{"compound": "2H-WSe₂", "space_group": "P6₃/mmc", "system": "N at the Se position (NSe), 2H, expt. lattice, q = 0, defect point group C_3v", "method": "RPBE", "average distance between the defect N atom and 3 neighboring W atoms [Å]": 2.018}